| compound | space group | theory | ΔE_f [eV atom⁻¹] |
|---|---|---|---|
| tetragonal NaInTe₂ | #122 | r2SCAN | -0.75 |